- β-Si3N4(0001) with 6.0 NH2 and 6.0 NH per nm², C atom (bonded to 3 H and C; one of 8 alike) of intact adsorbed Ti(OiPr)4, coverage 0.67 per nm²: r2SCAN ΔSCF on r2SCAN+rVV10 geometries (remark: not checked against measurements) initial-state part of the C 1s shift (relative to C bonded to 3 H and C in gaseous Ti(OiPr)4) -0.46 eV